Compound  Space group  System  Theory  Remark  Result
C10H8CdCl2N2  Pban  free holes  r²SCAN with spin–orbit coupling  -  Seebeck coefficient at 300 K (doping 1e+18 per cm³) 681 μV/K; Seebeck coefficient at 300 K (doping 1e+19 per cm³) 483 μV/K; Seebeck coefficient at 300 K (doping 1e+20 per cm³) 284 μV/K; Seebeck coefficient at 300 K (doping 1e+21 per cm³) 91 μV/K
BaCa2Y6O12  P-6  free holes  r²SCAN with spin–orbit coupling  The holes are so heavy that they may hop rather than move in bands, which the calculation assumes  Seebeck coefficient at 300 K (doping 1e+18 per cm³) 755 μV/K; Seebeck coefficient at 300 K (doping 1e+19 per cm³) 557 μV/K; Seebeck coefficient at 300 K (doping 1e+20 per cm³) 360 μV/K; Seebeck coefficient at 300 K (doping 1e+21 per cm³) 170 μV/K
Bi4V2O11  P-1  free holes  r²SCAN with spin–orbit coupling  -  Seebeck coefficient at 300 K (doping 1e+18 per cm³) 661 μV/K; Seebeck coefficient at 300 K (doping 1e+19 per cm³) 463 μV/K; Seebeck coefficient at 300 K (doping 1e+20 per cm³) 269 μV/K; Seebeck coefficient at 300 K (doping 1e+21 per cm³) 102 μV/K
ordered AgSn0.5Si0.5S2  Pmn2_1  n-type carriers  r²SCAN with spin–orbit coupling  -  Seebeck coefficient at 300 K (doping 1e+18 per cm³) -543 μV/K; Seebeck coefficient at 300 K (doping 1e+19 per cm³) -347 μV/K; Seebeck coefficient at 300 K (doping 1e+20 per cm³) -165 μV/K; Seebeck coefficient at 300 K (doping 1e+21 per cm³) -46 μV/K
Ag3MoO3F3  R3  free holes  r²SCAN with spin–orbit coupling  -  Seebeck coefficient at 300 K (doping 1e+18 per cm³) 713 μV/K; Seebeck coefficient at 300 K (doping 1e+19 per cm³) 514 μV/K; Seebeck coefficient at 300 K (doping 1e+20 per cm³) 317 μV/K; Seebeck coefficient at 300 K (doping 1e+21 per cm³) 133 μV/K
MgZnPtO4  Imma  free holes  r²SCAN with spin–orbit coupling  -  Seebeck coefficient at 300 K (doping 1e+18 per cm³) 581 μV/K; Seebeck coefficient at 300 K (doping 1e+19 per cm³) 384 μV/K; Seebeck coefficient at 300 K (doping 1e+20 per cm³) 195 μV/K; Seebeck coefficient at 300 K (doping 1e+21 per cm³) 61 μV/K
ordered Mg0.5Hg0.5SiAs2  I-4  free holes  r²SCAN with spin–orbit coupling  The undoped crystal's own electrons and holes change the coefficient by 10 μV/K or more up to 10¹⁸ per cm³ at 900 K, and the second set's often at heavier doping and lower temperature too. Those values hang on the gap, and on giving electrons and holes the same relaxation time. r2SCAN usually makes a gap too narrow. HSE06 gives these bands a gap of 1.46 eV  Seebeck coefficient at 300 K (doping 1e+18 per cm³) 449 μV/K; Seebeck coefficient at 300 K (doping 1e+19 per cm³) 272 μV/K; Seebeck coefficient at 300 K (doping 1e+20 per cm³) 156 μV/K; Seebeck coefficient at 300 K (doping 1e+21 per cm³) 80 μV/K
AgCuO2  C2/m  holes  r²SCAN with spin–orbit coupling  The undoped crystal's own electrons and holes change the coefficient by 10 μV/K or more up to 10²⁰ per cm³ at 300 K, up to 10²¹ at 600 K and up to 10²¹ at 900 K, and the second set's often at heavier doping and lower temperature too. Those values, of which some even have their sign reversed, hang on the overlap, and on giving electrons and holes the same relaxation time. r2SCAN can close a real gap. HSE06 gives these bands a gap of 0.83 eV  Seebeck coefficient at 300 K (doping 1e+18 per cm³) -21 μV/K; Seebeck coefficient at 300 K (doping 1e+19 per cm³) -18 μV/K; Seebeck coefficient at 300 K (doping 1e+20 per cm³) 16 μV/K; Seebeck coefficient at 300 K (doping 1e+21 per cm³) 85 μV/K
CuMg2GaS4  I-42m  n-type carriers  r²SCAN with spin–orbit coupling  -  Seebeck coefficient at 300 K (doping 1e+18 per cm³) -315 μV/K; Seebeck coefficient at 300 K (doping 1e+19 per cm³) -138 μV/K; Seebeck coefficient at 300 K (doping 1e+20 per cm³) -38 μV/K
Li3TbBi2  P-3m1  n-type carriers  hybrid DFT (HSE06)  -  Seebeck coefficient at 300 K (doping 1e+18 per cm³) 1 μV/K; Seebeck coefficient at 300 K (doping 1e+19 per cm³) -116 μV/K; Seebeck coefficient at 300 K (doping 1e+20 per cm³) -119 μV/K; Seebeck coefficient at 300 K (doping 1e+21 per cm³) -47 μV/K
Zr2TiO6  P4_2/mnm  n-type carriers  r²SCAN with spin–orbit coupling  -  Seebeck coefficient at 300 K (doping 1e+18 per cm³) -754 μV/K; Seebeck coefficient at 300 K (doping 1e+19 per cm³) -555 μV/K; Seebeck coefficient at 300 K (doping 1e+20 per cm³) -358 μV/K; Seebeck coefficient at 300 K (doping 1e+21 per cm³) -172 μV/K
PtSeO3  P2_1/m  n-type carriers  r²SCAN with spin–orbit coupling  -  Seebeck coefficient at 300 K (doping 1e+18 per cm³) -649 μV/K; Seebeck coefficient at 300 K (doping 1e+19 per cm³) -451 μV/K; Seebeck coefficient at 300 K (doping 1e+20 per cm³) -258 μV/K; Seebeck coefficient at 300 K (doping 1e+21 per cm³) -97 μV/K
AgAuP3  C2/m  free holes  HSE06 with spin–orbit coupling  -  Seebeck coefficient at 300 K (doping 1e+18 per cm³) 387 μV/K; Seebeck coefficient at 300 K (doping 1e+19 per cm³) 198 μV/K; Seebeck coefficient at 300 K (doping 1e+20 per cm³) 70 μV/K; Seebeck coefficient at 300 K (doping 1e+21 per cm³) 29 μV/K
InGeO3  C2/c  free holes  r²SCAN with spin–orbit coupling  -  Seebeck coefficient at 300 K (doping 1e+18 per cm³) 639 μV/K; Seebeck coefficient at 300 K (doping 1e+19 per cm³) 441 μV/K; Seebeck coefficient at 300 K (doping 1e+20 per cm³) 252 μV/K; Seebeck coefficient at 300 K (doping 1e+21 per cm³) 110 μV/K
Ba3SiS5  I4/mcm  n-type carriers  r²SCAN with spin–orbit coupling  -  Seebeck coefficient at 300 K (doping 1e+18 per cm³) -530 μV/K; Seebeck coefficient at 300 K (doping 1e+19 per cm³) -334 μV/K; Seebeck coefficient at 300 K (doping 1e+20 per cm³) -154 μV/K; Seebeck coefficient at 300 K (doping 1e+21 per cm³) -63 μV/K
brannerite-type ZnV2O6  C2/m  holes  HSE06 with spin–orbit coupling  -  Seebeck coefficient at 300 K (doping 1e+18 per cm³) 621 μV/K; Seebeck coefficient at 300 K (doping 1e+19 per cm³) 423 μV/K; Seebeck coefficient at 300 K (doping 1e+20 per cm³) 232 μV/K; Seebeck coefficient at 300 K (doping 1e+21 per cm³) 81 μV/K